EAM (force field) predicts that TaNiCu (P-6m2) has a lowest optical phonon at the zone centre (negative if imaginary) of 10.26 cm⁻¹.

MACE-MPA-0 (machine-learned potential) predicts that Mg4In3 (Immm) has a lowest optical phonon at the zone centre (negative if imaginary) of 41.74 cm⁻¹.

GGA-PBEsol gives Y6FeSn2 (P-62m) a lowest optical phonon at the zone centre (negative if imaginary) of 82.79 cm⁻¹.

GGA-PBEsol gives Ga2Al3PAs4 (Imm2) a lowest optical phonon at the zone centre (negative if imaginary) of 61.14 cm⁻¹.

MACE-MPA-0 (machine-learned potential) gives MgRuO4 (P2/c) a lowest optical phonon at the zone centre (negative if imaginary) of 103.7 cm⁻¹.

GGA-PBEsol gives HfNb2MoC4 (C2/m) a lowest optical phonon at the zone centre (negative if imaginary) of 52.98 cm⁻¹.

EAM (force field) gives Ti8Al (I4/mmm) a lowest optical phonon at the zone centre (negative if imaginary) of 166.0 cm⁻¹.

GGA-PBEsol gives W3MoN4 (Pmn2_1) a lowest optical phonon at the zone centre (negative if imaginary) of 58.41 cm⁻¹.

GGA-PBEsol gives ScIn2N3 (P-3m1) a lowest optical phonon at the zone centre (negative if imaginary) of 107.5 cm⁻¹.

PET-OMat-S (machine-learned potential) gives In5N3P2 (R3m) a lowest optical phonon at the zone centre (negative if imaginary) of 36.20 cm⁻¹.

SevenNet-l3i5 (machine-learned potential) gives Rb2AcOsO6 (Fm-3m) a lowest optical phonon at the zone centre (negative if imaginary) of 88.78 cm⁻¹.

PET-OMat-S (machine-learned potential) gives Ti3Ni3Ge2Si (P-62m) a lowest optical phonon at the zone centre (negative if imaginary) of 95.52 cm⁻¹.